Calculated properties

r²SCAN predicts that orthorhombic potassium tetrafluorogallate (Pnma) has an electrons per atom (filled shells, F 2p) of 5.7 and a band centre from the valence band top (filled shells, F 2p) of -1.25 eV.

r²SCAN predicts that orthorhombic zinc tellurite (Pbca) has an electrons per atom (filled shells, O 2p) of 5.1 and a band centre from the valence band top (filled shells, O 2p) of -2.65 eV.

r²SCAN+rVV10 gives TlCaAsCl6 (P312) an electrons per atom (filled shells, Tl 6s) of 2.0, a band centre from the valence band top (filled shells, Tl 6s) of -3.18 eV, an electrons per atom (filled shells, Tl 6p) of 0.7, an electrons per atom (filled shells, As 4s) of 2.0, a band centre from the valence band top (filled shells, As 4s) of -9.40 eV and an electrons per atom (filled shells, As 4p) of 2.2.

r²SCAN predicts that monoclinic Y2FeSn2 (C2/m) has an electrons per atom (filled shells, Sn 5p) of 3.1 and a band centre from the Fermi level (filled shells, Sn 5p) of -2.63 eV.

r²SCAN predicts that tetragonal La2Ni4InGe3 (P-4m2) has an electrons per atom (filled shells, Ge 4p) of 3.1 and a band centre from the Fermi level (filled shells, Ge 4p) of -3.08 eV.

r²SCAN+rVV10 gives Y2Ag2USe6 (P-1) an electrons per atom (filled shells, Se 4p) of 4.6 and a band centre from the valence band top (filled shells, Se 4p) of -2.65 eV.

r²SCAN predicts that triclinic ZnGe12Si16P3 (P1) has an electrons per atom (filled shells, Si 3p) of 2.7, a band centre from the Fermi level (filled shells, Si 3p) of -4.69 eV, an electrons per atom (filled shells, P 3p) of 3.6 and a band centre from the Fermi level (filled shells, P 3p) of -5.11 eV.

r²SCAN+rVV10 predicts that PdAuBi4 (I4/mcm) has an electrons per atom (filled shells, Pd 4d) of 9.4, a band centre from the Fermi level (filled shells, Pd 4d) of -2.89 eV, an electrons per atom (filled shells, Au 5d) of 9.7, a band centre from the Fermi level (filled shells, Au 5d) of -4.63 eV, an electrons per atom (filled shells, Bi 6s) of 1.9 and a band centre from the Fermi level (filled shells, Bi 6s) of -10.82 eV.

r²SCAN predicts that monoclinic Sr3Ga4Si2 (C2/m) has an electrons per atom (filled shells, Ga 4s) of 1.1, a band centre from the Fermi level (filled shells, Ga 4s) of -7.20 eV, an electrons per atom (filled shells, Ga 4p) of 2.7, a band centre from the Fermi level (filled shells, Ga 4p) of -2.78 eV, an electrons per atom (filled shells, Si 3p) of 3.3 and a band centre from the Fermi level (filled shells, Si 3p) of -2.92 eV.

r²SCAN predicts that monoclinic Cs7Mg6F19 (C2/m) has an electrons per atom (filled shells, Cs 5p) of 5.9, a band centre from the valence band top (filled shells, Cs 5p) of -4.45 eV, an electrons per atom (filled shells, F 2p) of 5.8 and a band centre from the valence band top (filled shells, F 2p) of -1.10 eV.

r²SCAN gives tetragonal MoCo2Pt (I-4m2) an electrons per atom (filled shells, Mo 4d) of 5.4, a band centre from the Fermi level (filled shells, Mo 4d) of -3.27 eV, an electrons per atom (filled shells, Co 3d) of 7.7, a band centre from the Fermi level (filled shells, Co 3d) of -2.48 eV, an electrons per atom (filled shells, Pt 5d) of 8.8 and a band centre from the Fermi level (filled shells, Pt 5d) of -4.62 eV.

r²SCAN+rVV10 gives C24H34N2O12 (P-1) an electrons per atom (filled shells, C 2p) of 2.6, a band centre from the valence band top (filled shells, C 2p) of -5.18 eV, an electrons per atom (filled shells, H 1s) of 0.6, a band centre from the valence band top (filled shells, H 1s) of -6.47 eV, an electrons per atom (filled shells, O 2p) of 4.7 and a band centre from the valence band top (filled shells, O 2p) of -4.37 eV.

r²SCAN gives ThCr2Si2-type SrCo2Si2 (I4/mmm) an electrons per atom (filled shells, Co 3d) of 8.1, a band centre from the Fermi level (filled shells, Co 3d) of -2.11 eV, an electrons per atom (filled shells, Si 3p) of 3.2 and a band centre from the Fermi level (filled shells, Si 3p) of -3.26 eV.

r²SCAN gives CsCl-type CaPd an electrons per atom (filled shells, Pd 4d) of 9.7 and a band centre from the Fermi level (filled shells, Pd 4d) of -2.66 eV.

r²SCAN+rVV10 predicts that tetragonal AgIn5Te4Se4 (P-42m) has an electrons per atom (filled shells, Ag 4d) of 9.9, a band centre from the valence band top (filled shells, Ag 4d) of -3.76 eV, an electrons per atom (filled shells, In 5s) of 1.1, a band centre from the valence band top (filled shells, In 5s) of -6.41 eV, an electrons per atom (filled shells, In 5p) of 1.6 and an electrons per atom (filled shells, Te 5s) of 1.7.

r²SCAN predicts that CaCo2SbN (Cmcm) has an electrons per atom (filled shells, Co 3d) of 7.8, a band centre from the Fermi level (filled shells, Co 3d) of -2.26 eV, an electrons per atom (filled shells, Sb 5s) of 1.6, a band centre from the Fermi level (filled shells, Sb 5s) of -10.44 eV, an electrons per atom (filled shells, Sb 5p) of 3.9 and a band centre from the Fermi level (filled shells, Sb 5p) of -3.90 eV.

r²SCAN gives orthorhombic CaPtInGa (Cmc21) an electrons per atom (filled shells, Pt 5d) of 9.1, a band centre from the Fermi level (filled shells, Pt 5d) of -3.47 eV, an electrons per atom (filled shells, In 5s) of 1.2, a band centre from the Fermi level (filled shells, In 5s) of -5.74 eV, an electrons per atom (filled shells, In 5p) of 2.3 and a band centre from the Fermi level (filled shells, In 5p) of -2.96 eV.

r²SCAN gives SrMgAl (Imm2) an electrons per atom (filled shells, Al 3p) of 3.3 and a band centre from the Fermi level (filled shells, Al 3p) of -1.59 eV.

r²SCAN predicts that cubic Ba2CrH6 (Fm-3m) has an electrons per atom (filled shells, Ba 5p) of 6.0, a band centre from the Fermi level (filled shells, Ba 5p) of -14.84 eV, an electrons per atom (filled shells, Cr 3d) of 5.1, a band centre from the Fermi level (filled shells, Cr 3d) of -3.56 eV, an electrons per atom (filled shells, H 1s) of 1.4 and a band centre from the Fermi level (filled shells, H 1s) of -4.99 eV.

r²SCAN predicts that monoclinic Sc3Zn4In2 (C2/m) has an electrons per atom (filled shells, Sc 3d) of 2.0, a band centre from the Fermi level (filled shells, Sc 3d) of -1.45 eV, an electrons per atom (filled shells, Zn 3d) of 9.9, a band centre from the Fermi level (filled shells, Zn 3d) of -7.25 eV, an electrons per atom (filled shells, In 5s) of 1.4 and a band centre from the Fermi level (filled shells, In 5s) of -5.98 eV.

r²SCAN gives orthorhombic Y4PdSi3 (Pmm2) an electrons per atom (filled shells, Y 4d) of 2.1, a band centre from the Fermi level (filled shells, Y 4d) of -2.01 eV, an electrons per atom (filled shells, Pd 4d) of 9.2, a band centre from the Fermi level (filled shells, Pd 4d) of -3.55 eV, an electrons per atom (filled shells, Si 3p) of 3.0 and a band centre from the Fermi level (filled shells, Si 3p) of -2.77 eV.

r²SCAN predicts that Mo2Ru5GaB2 (P4/mbm) has an electrons per atom (filled shells, Ga 4p) of 2.2, a band centre from the Fermi level (filled shells, Ga 4p) of -3.94 eV, an electrons per atom (filled shells, B 2p) of 2.4 and a band centre from the Fermi level (filled shells, B 2p) of -4.85 eV.

r²SCAN gives hexagonal Sc6FeS2 (P-62m) an electrons per atom (filled shells, Sc 3d) of 2.0, a band centre from the Fermi level (filled shells, Sc 3d) of -1.57 eV, an electrons per atom (filled shells, Fe 3d) of 6.9, a band centre from the Fermi level (filled shells, Fe 3d) of -2.36 eV, an electrons per atom (filled shells, S 3p) of 4.8 and a band centre from the Fermi level (filled shells, S 3p) of -5.42 eV.

r²SCAN predicts that monoclinic K6BrF5 (C2/m) has an electrons per atom (filled shells, K 3p) of 6.0, a band centre from the valence band top (filled shells, K 3p) of -10.77 eV, an electrons per atom (filled shells, Br 4p) of 5.8, a band centre from the valence band top (filled shells, Br 4p) of -0.15 eV, an electrons per atom (filled shells, F 2p) of 5.8 and a band centre from the valence band top (filled shells, F 2p) of -1.06 eV.

r²SCAN predicts that monoclinic ordered Cs0.5Rb1.5MgPb (Pm) has an electrons per atom (filled shells, Cs 5p) of 6.0, a band centre from the valence band top (filled shells, Cs 5p) of -10.00 eV, an electrons per atom (filled shells, Rb 4p) of 6.0, a band centre from the valence band top (filled shells, Rb 4p) of -12.66 eV, an electrons per atom (filled shells, Pb 6s) of 1.8 and a band centre from the valence band top (filled shells, Pb 6s) of -7.83 eV.

r²SCAN predicts that ScCoPtGa (F-43m) has an electrons per atom (filled shells, Sc 3d) of 2.0, a band centre from the Fermi level (filled shells, Sc 3d) of -2.70 eV, an electrons per atom (filled shells, Co 3d) of 7.8, a band centre from the Fermi level (filled shells, Co 3d) of -2.04 eV, an electrons per atom (filled shells, Pt 5d) of 8.9 and a band centre from the Fermi level (filled shells, Pt 5d) of -4.01 eV.

r²SCAN+U predicts that ZnMn3(P2O7)2 (P21/c) has an electrons per atom (filled shells, Zn 3d) of 10, a band centre from the valence band top (filled shells, Zn 3d) of -5.68 eV, an electrons per atom (filled shells, Mn 3d) of 5.2, a band centre from the valence band top (filled shells, Mn 3d) of -2.17 eV, an electrons per atom (filled shells, P 3p) of 1.1 and a band centre from the valence band top (filled shells, P 3p) of -6.55 eV.

r²SCAN predicts that rhombohedral Na2SrV2O7 (R32) has an electrons per atom (filled shells, V 3d) of 3.0, a band centre from the valence band top (filled shells, V 3d) of -2.65 eV, an electrons per atom (filled shells, O 2p) of 4.9 and a band centre from the valence band top (filled shells, O 2p) of -1.58 eV.

r²SCAN predicts that orthorhombic ScCuSn2 (Cmcm) has an electrons per atom (filled shells, Sc 3d) of 1.9, a band centre from the Fermi level (filled shells, Sc 3d) of -1.75 eV, an electrons per atom (filled shells, Cu 3d) of 9.7, a band centre from the Fermi level (filled shells, Cu 3d) of -3.80 eV, an electrons per atom (filled shells, Sn 5s) of 1.5 and a band centre from the Fermi level (filled shells, Sn 5s) of -7.87 eV.

r²SCAN predicts that tetragonal Ba2PdZn3Ge4 (P-4m2) has an electrons per atom (filled shells, Ge 4s) of 1.7, a band centre from the Fermi level (filled shells, Ge 4s) of -8.24 eV, an electrons per atom (filled shells, Ge 4p) of 3.5 and a band centre from the Fermi level (filled shells, Ge 4p) of -2.51 eV.

r²SCAN predicts that tetragonal Y5IrZn4 (P4/mmm) has an electrons per atom (filled shells, Y 4d) of 2.4, a band centre from the Fermi level (filled shells, Y 4d) of -1.95 eV, an electrons per atom (filled shells, Ir 5d) of 8.1, a band centre from the Fermi level (filled shells, Ir 5d) of -2.46 eV, an electrons per atom (filled shells, Zn 3d) of 9.9 and a band centre from the Fermi level (filled shells, Zn 3d) of -7.23 eV.

r²SCAN predicts that tetragonal Cu2MnGe (P4/mmm) has an electrons per atom (filled shells, Ge 4p) of 3.4 and a band centre from the Fermi level (filled shells, Ge 4p) of -4.10 eV.